{"compound": "Ni₂Se₃S", "space_group": "C2/m, No. 12", "system": "2D form, 1-layer-thick film", "method": "MS0", "electron affinity χ [eV]": 4.93}
{"compound": "CdBaOS", "space_group": "P6₃mc, No. 186", "system": "(112̄0) surface, 4.2 Å slab", "method": "PBEsol+D3", "electron affinity χ [eV]": 1.52}
{"compound": "HfGaCr₃Se₈", "space_group": "R3m, No. 160", "system": "Va_Se[0] center (next to 2 Cr and 1 Hf), supercell of 26 atoms", "method": "PBEsol+DMFT", "largest screened d-shell local moment in the paramagnetic phase [μ_B]": 4.038, "instantaneous d-shell moment (maximum over sites) [μ_B]": 4.144}
{"compound": "CaTlTeI", "system": "Br substituting for I in a sheet, 1 in 9", "method": "r2SCAN+D3(BJ)", "remark": "doubtful", "E_vac − E_VBM [eV]": 6.24}
{"compound": "c-indium sesquioxide", "system": "Ni_In center (site 1 of 2), 1 in every 16 substituted", "method": "r2SCAN+rVV10", "total spin moment per cell [μ_B]": 3, "largest local spin magnetic moment μ_spin [μ_B]": 2.060}
{"compound": "Co₃VZr₂", "space_group": "R3̄m, No. 166", "system": "Va_Zr[0] center, supercell of 24 atoms", "method": "DFT-PBEsol", "average outward displacement of the defect's nearest neighbors [angstrom]": -0.081, "maximum atomic displacement in the host lattice [angstrom]": 1.267}
{"compound": "CdHg2Zn2Se5", "space_group": "R3m", "system": "(11-20) surface, 6.3 Å film", "method": "HISS", "computed VBM–CBM gap [eV]": 2.35}
{"compound": "GaFeMn₂", "space_group": "Fm3̄m, No. 225", "system": "(110) surface, 6.1 Å slab", "method": "hybrid DFT (HSE06)", "computed VBM–CBM gap [eV]": 0.00}
{"compound": "ZnCuTe₂", "space_group": "P3m1, No. 156", "system": "(112̄0) surface, 8.3 Å slab", "method": "DFT (r2SCAN)", "mean nearest-neighbour distance [angstrom]": 2.531, "extent of the slab's atomic coordinates along the surface normal [angstrom]": 6.995, "shortest nearest-neighbor distance [angstrom]": 2.483}
{"compound": "ZrYB₄", "space_group": "P6/mmm, No. 191", "system": "(112̄0) surface, 8.0 Å slab", "method": "DFT (r2SCAN)", "E_vac − EF [eV]": 3.32}
{"compound": "CoNi3Al4", "space_group": "Pmmm", "system": "Li substituting for Ni (site 2 of 2), 1 in 12", "method": "PBEsol+DMFT", "largest screened d-shell local moment in the paramagnetic phase [μ_B]": 0.268, "instantaneous d-shell moment (maximum over sites) [μ_B]": 1.343}
{"compound": "ZnCd₂S₃", "space_group": "Cc, No. 9", "method": "TM", "remark": "doubtful: it includes the strain energy of another functional's geometry", "ΔEf [eV/atom]": -0.65}